Simulation summary

r2SCAN run on Ti₂AuAl [P4/mmm] finished: real relative permittivity (n² − k²) at 633 nm = -1.5, imaginary dielectric function ε2(633 nm) = 15
r2SCAN run on ZrAuZnGa [Pmmm] finished: real relative permittivity (n² − k²) at 633 nm = 1.6, imaginary dielectric function ε2(633 nm) = 14
r2SCAN run on MnCo₂NiGa₄ [R3̄m] finished: real relative permittivity (n² − k²) at 633 nm = 0.11, imaginary dielectric function ε2(633 nm) = 14
r²SCAN+rVV10 run on SrPdSb₂ [Cmcm] finished: real relative permittivity (n² − k²) at 633 nm = -1.3, imaginary dielectric function ε2(633 nm) = 10
r2SCAN run on La₂Al₃Sn₃ [Pmmm] finished: real relative permittivity (n² − k²) at 633 nm = -16, imaginary dielectric function ε2(633 nm) = 21
r2SCAN run on NbIr₃ [Pm3̄m] finished: real relative permittivity (n² − k²) at 633 nm = 23, imaginary dielectric function ε2(633 nm) = 44
r2SCAN run on Ti₃Pd₄Sn₂ [P3̄m1] finished: real relative permittivity (n² − k²) at 633 nm = 3.7, imaginary dielectric function ε2(633 nm) = 18
r2SCAN run on Zr₃Fe₂Ir [P4/mmm] finished: real relative permittivity (n² − k²) at 633 nm = 0.74, imaginary dielectric function ε2(633 nm) = 22